Calculations on TiFeSb (space group F4̄3m) (compare: mixture) with LDA against the same mixture relaxed again yield an energy above the competing phase assemblage in the local-density approximation of -61 meV atom⁻¹.